Simulation summary

At the PBE+D3(BJ) level, VHfSSe3 in P3m1, trigonal (+2% [11-20] uniaxial strain) shows a magnetization M of 0.2 μB/atom.

According to GFN1-xTB (tight binding), a 2D form of ZrSSe (using the PtSSe cell parameters) has a theoretical minimum direct band gap of 0.618 eV.